Computed values

O6Pd2Sn (space group C2/m) by r²SCAN+rVV10 → ⟨q_Bader⟩(Pd) 1.49 e, ⟨q_Bader⟩(Sn) 2.50 e, ⟨q_Bader⟩(O) -0.91 e
barium hexagallate (BaGa12O19) (space group P6_3mc) by r²SCAN → V_zz(Ba) -3.23 ×10²¹ V/m², quadrupole asymmetry parameter for barium 0.00, Ba quadrupolar coupling magnitude 18.4 MHz, highest nuclear quadrupole resonance frequency of barium 9.21 MHz